First-principles data

Task: estimate the r²SCAN+rVV10 result for Co2Te3 in P-31c.
Answer: calculated band gap 0.00 eV

Q: What does PBEsol give for trigonal Nb4Fe7Sn in P-3m1, No. 164?
A: The calculated band gap is 0.00 eV.